DFT results

Q: What does r²SCAN+rVV10 give for YCoCl6 (R3)?
A: The calculated least direct gap is 1.99 eV.

Q: What does r²SCAN+U give for Li4Ni3W2O11 (P1)?
A: The calculated band gap is 3.0 eV.

Task: estimate the r²SCAN result for Pd2Pb (Pnma).
Answer: net moment 0.0 μB/atom

Task: estimate the r²SCAN+rVV10 result for LiHCO3·H2O (P1).
Answer: net moment 0.0 μB/atom

Q: What does PBE against the same mixture give for Ba3CeNiO6 (R-3c) (compare: mixture)?
A: The energy in PBE above the mixture of its competing phases is 71 meV per atom.

Task: estimate the r²SCAN+U result for NbMo2F9 (P-3m1).
Answer: energy of formation -2.8 eV/atom

Task: estimate the r²SCAN result for K2Mn7S8 (C2).
Answer: largest atomic moment 4.00 μB and magnetisation 0.13 T

Task: estimate the r²SCAN result for Au2InSn2 (P6_3mc).
Answer: volume 24 Å³/atom